r²SCAN predicts that tetragonal intermetallic CuPt₂Zn (I4̄m2) has a density of states within about 0.2 eV of the Fermi level of 0.587 states/eV per atom, a mean Fermi velocity of 4.570 10⁵ m/s, a Drude plasma energy (mean over directions) of 5.512 eV, a Drude plasma energy (in the basal plane) of 5.314 eV, a Drude plasma energy (along c) of 5.889 eV and a resistivity times mean free path, ρλ (mean over directions) of 9.775 10⁻¹⁶ Ω m².